Computed values

Task: estimate the HSE06 at r2SCAN's lattice result for F at an interstitial site next to N on a lattice site in elemental silicon-I (charge 0, C1 but nearly Cs symmetry, local vibrational mode: the 3rd highest of 3).
Answer: harmonic vibrational frequency (64-site supercell, single k-point) 677 cm⁻¹

Q: What does PBEsol give for the band of the antisymmetric Si-O stretch of O bonded to two Si (mixed with the rock of CH3 bonded to N; one mode per cell) at the reacting site after the step O-H* + SiMe2(NMe2)2 → O-SiMe(NMe2)2* + CH4 on hydroxylated (101) face of α-cristobalite SiO₂ with 4.9 OH nm⁻² present as single silanols (lateral cell size 1.6 nm²) (remark: such values missed their lab check in r2SCAN+rVV10; the product may have lower forms)?
A: The wave number (harmonic) is 1093 cm⁻¹.